DFT results

formula & space group & case & functional & remark & γ_surf [J/m²] \\
\hline
Nb2RuAl3 (10-10) & P63/mmc & 4.5 Å slab & optB88-vdW & doubtful: it includes the strain energy of another functional's geometry & 1.98 \\